| Compound | Space group | Method | Formation energy [eV per atom] |
|---|---|---|---|
| KCdClBr2 | P21/m | r²SCAN+D3(BJ)-ATM | -1.65 |